[r2SCAN+rVV10 with dielectric-dependent hybrid r2SCAN band edges] cubic Ge(110) with a cubic SiGe(110) overlayer, lattice match 2 (remark: this method missed its lab check): valence band discontinuity ΔE_v (positive if higher in SiGe) = -0.39 eV, conduction band discontinuity ΔE_c (positive if higher in SiGe) = 0.02 eV
[r²SCAN] ZrO2/crystalline WN interface, with 7 O/nm² at the interface (remark: a learned potential made the glass; this method failed its lab check): eWF = 5.094 eV
[r2SCAN+rVV10] Pm-3m NiAl(110) on Fm-3m PbF2(110) (remark: this method failed a lab check: work of separation): W_sep = 1.22 J m⁻²
[r2SCAN+rVV10] film of trigonal CaCd2As2(0001) on hexagonal WSe2(0001): W_sep = 0.41 J m⁻², smallest cross-interface atomic separation = 2.96 Å, interfacial dipole shift = 0.12 eV
[r2SCAN+rVV10 with HSE06 band edges] rhombohedral YOF(0001) with a rhombohedral Ba3As2O8(0001) overlayer: valence band discontinuity ΔE_v (positive if higher in Ba3As2O8) = 1.67 eV, conduction band discontinuity ΔE_c (positive if higher in Ba3As2O8) = 1.28 eV
[r2SCAN+rVV10] interface between Mo(110) and N-terminated TaN(10−12) (tungsten carbide type): W_sep = 3.71 J m⁻², work of adhesion (capped at twice the metal surface energy) = 3.71 J m⁻², wetting angle θ = 84 deg, metal–substrate distance = 1.37 Å
[r2SCAN+rVV10] film of tetragonal NbP(101) on chalcopyrite-type CuPN2(110) (remark: this method failed a lab check: work of separation): W_sep = 2.56 J m⁻²
[r2SCAN+rVV10] Pm-3m TaIr3(100) on Pm-3m BaMoO3(100): W_sep = 4.23 J m⁻², smallest cross-interface atomic separation = 2.06 Å, ΔΦ (TaIr3 relative to BaMoO3) = 1.74 eV
[r2SCAN with HSE06 band edges] HfSn on SiGe(001) (remark: this method failed its lab check): E_c − E_F at the interface = 0.54 eV, E_F − E_v at the interface = 0.50 eV
[r²SCAN] V2C/4H-SiC(000-1): interfacial energy σ = 2.62 J m⁻²
[r2SCAN+rVV10 with dielectric-dependent hybrid r2SCAN band edges] F-43m AlP(110) on F-43m ZnS(110): valence band discontinuity ΔE_v (positive if higher in AlP) = 0.91 eV
[r²SCAN] HfO2/Hf3Mg interface (remark: a learned potential made the glass; this method failed a lab check: effective work function on HfO₂): eWF = 3.389 eV
[r2SCAN with HSE06 band edges] NbSi2 on diamond(001) (remark: this method failed its lab check): E_c − E_F at the interface = 4.42 eV, E_F − E_v at the interface = 0.88 eV
[r2SCAN+rVV10] film of hexagonal Si3N4(10-10) on hexagonal WC(10-11) (remark: this method missed its lab check): out-of-plane high-frequency dielectric constant of the film = 4.01
[r2SCAN+rVV10] Ir(001) on Nb2O5(110) (B-type pentoxide structure) (remark: this method failed a lab check: a work of adhesion's change between two substrates): W_sep = 1.39 J m⁻², work of adhesion (capped at twice the metal surface energy) = 1.39 J m⁻², wetting angle θ = 128 deg
[r2SCAN+rVV10] film of fcc Pd(111) on monoclinic CaGa4O7(100) (remark: this method failed a lab check: work of separation): W_sep = 1.80 J m⁻²